First-principles data

* monoclinic HfO₂ (space group P2₁/c), Re substitutional on Hf: DD-RSH-CAM (remark: spin-orbit coupling matters here, and is left out; less sure for a partly filled d or f shell) transition level above valence band (-1/-4) 5.88 eV, transition level below conduction band (-1/-4) 0.97 eV
* GaP, Pt substitutional on Ga, overall spin moment 1 μB when the defect charge is 0, 0 μB when it is -1: DD-r²SCAN (remark: the spin is unsure) transition level above valence band (0/-1) 0.97 eV, transition level below conduction band (0/-1) 1.39 eV